First-principles data

Q: What does LDA give for HgCd2S2Se (space group R3m)?
A: The calculated bandgap energy is 0.0 eV.

Task: estimate the PET-OMat-S (machine-learned potential) result for Na2InGaSe4 (space group I-4) (at 1 GPa).
Answer: lowest zone-center optical phonon frequency (negative if imaginary) 45.83 cm-1

Task: estimate the PBEsol result for Al4TiGeO10 (space group Amm2).
Answer: hole effective mass mh* harmonically averaged over directions 1.274 m_0, polycrystalline shear modulus in the Voigt-Reuss-Hill approximation 99.38 GPa, Young's modulus (Voigt–Reuss–Hill average) 255.5 GPa, polycrystalline Poisson's ratio ν (Hill average) 0.285 and speed of sound (longitudinal, polycrystalline) 9.088 km/s

Task: estimate the PBEsol result for Al6WO12 (space group R-3) (at p = 2 GPa).
Answer: calculated bandgap energy 3.2 eV

Task: estimate the SevenNet-0 (machine-learned potential) result for La2ZnHg5Si2 (space group Amm2).
Answer: volume 24 Å3/atom

Q: What does MACE-MPA-0 (machine-learned potential) give for HInS2 (space group R3m)?
A: The polycrystalline shear modulus in the Voigt-Reuss-Hill approximation is 8.62 GPa, the Young's modulus (Voigt–Reuss–Hill average) is 23.75 GPa, the C11 is 79.07 GPa, the C12 is 51.05 GPa, the C13 is 12.32 GPa and the C33 is 31.74 GPa.

Q: What does PBEsol give for ordered CdSe0.5Te0.5 (space group R3m) (remark: doubtful: the gap is so narrow that the bands may be crossed or inverted)?
A: The calculated direct gap Eg,dir is 0.113 eV.

Task: estimate the MACE-MPA-0 (machine-learned potential) result for BiScS3 (space group P21/m).
Answer: polycrystalline shear modulus in the Voigt-Reuss-Hill approximation 13.89 GPa, Young's modulus (Voigt–Reuss–Hill average) 36.68 GPa, polycrystalline Poisson's ratio ν (Hill average) 0.320, speed of sound (longitudinal, polycrystalline) 3.429 km/s, transverse sound velocity vt of the polycrystalline aggregate 1.764 km/s and θD^el 198.4 K